Formula; Symmetry; Method; Remark; Result
NiAuPd3Al; P-6m2; LDA; -; near-Fermi-level density of states (DOS, window half-width ≈ 0.2 eV) 0.521 states/eV per atom
tetragonal Al₅Ru₂Ta; #139; MACE-MPA-0 (machine-learned potential); without LO-TO splitting; highest phonon wavenumber at q = 0 (without LO–TO splitting) 348 cm⁻¹
C3H5ClN2S; P21/c; HSE06+D3; -; "volumetric mass density 1.528 g/cc; mean nearest-neighbour (NN) spacing 1.226 angstrom; length of lattice vector a 4.274 angstrom; lattice parameter b 11.40 angstrom; c-axis lattice parameter 12.34 angstrom; lattice parameter β (conventional cell) 99.18 deg"
orthorhombic ZnCu₂GeTe₄; #40; BLYP; doubtful: it includes the strain energy of another functional's geometry; heat of formation -0.09 eV/atom